Formula; Space group; System; Method; Remark; Result; experimental value
Rh2CdIn3; Fmmm; -; PBEsol; -; bulk modulus 109 GPa; -
Ca2ScTaO6; I4/m; -; PBEsol0+SOC; -; theoretical band gap 5.86 eV; -
MoNb4N5; P-6m2; -; HISS; -; density of states within about 0.2 eV of the Fermi level 0.156 states/eV per atom; -
CdZn2SSe2; Cm; -; r2SCAN; -; volume 23.4 Å³ per atom; -
ordered Mg0.75Zn0.25O; P-6m2; ε_biax = +1.5% in the (0001) plane, all other strains zero; HLE17; -; theoretical band gap 3.70 eV; -
SrMnSn; P4/nmm; on the lattice of BaMnSn; HISS; -; net magnetic moment 0.00 μB per atom; -
SrTiF6; Fm-3m; on the lattice of SrSnF6; HSE12; -; theoretical band gap 7.67 eV; -
Sr3Hf2PbO9; P-3m1; -; r2SCAN; -; volume 14.3 Å³ per atom; -
orthorhombic HgO; -; +3.38% [100]/[001] shear strain; HSE06+D3; -; lowest optical phonon at the zone centre (negative if imaginary) 37.09 cm⁻¹; -
WFe3Si2; P4/mmm; -; HSE12; -; density of states within about 0.2 eV of the Fermi level 0.237 states/eV per atom; -
Cu2SnSiP4; I-4; -; BEEF-vdW; -; theoretical band gap 0.00 eV; -
LaHTeSe; Pm; -; LDA; -; volume 25.4 Å³ per atom; -
2H-WS2; P63/mmc; -0.75% biaxial strain in the (0001) plane; DD-RSH-CAM; -; theoretical band gap 1.58 eV; unstrained WS2 (P63/mmc): band gap = 1.4 eV (indirect, bulk)
Ca4Ir3RhAg2; Cm; -; r2SCAN; -; volume 21.3 Å³ per atom; -
RhPtAs; F-43m; -; PBEsol; without LO-TO splitting; highest zone-center phonon frequency 216 cm⁻¹; -
Sr3MgAg2; P4/mmm; -; AM05; -; volume 30.1 Å³ per atom; -
ordered Sn0.3Si0.7; I-4m2; keeping the Ge3Si7 lattice; mTASK; -; density of states within about 0.2 eV of the Fermi level 0.120 states/eV per atom; -
ordered Hg0.5Cd0.5Se; Cm; under 4 GPa; HSE06; -; theoretical band gap 0.78 eV; -
AlSBr; P3m1; -; rev-vdW-DF2; without LO-TO splitting; highest zone-center phonon frequency 425 cm⁻¹; -
CaCu2GeS4; I222; -; PBEsol; -; formation energy -0.77 eV per atom; -
Pd5Mg; P-62m; on the lattice of Pd5Zn; PBEsol; doubtful; density of states within about 0.2 eV of the Fermi level 1.204 states/eV per atom; -
ZrNbRe2; P4/mmm; +3.38% [100]/[001] shear strain; HSE06; -; theoretical band gap 0.00 eV; -
TiZrIn; P63/mmc; -; PET-OMat-S (machine-learned potential); -; "elastic constant C44 51.00 GPa; Poisson's ratio (Hill average) 0.282; longitudinal speed of sound in a polycrystal 4.873 km/s; transverse speed of sound in a polycrystal 2.686 km/s; elastic Debye temperature 325.3 K"; -
YNi2Ge; R-3m; -; r2SCAN; -; "resistivity times mean free path, ρλ (in the basal plane) 7.793 10⁻¹⁶ Ω m²; resistivity times mean free path, ρλ (along c) 18.42 10⁻¹⁶ Ω m²"; -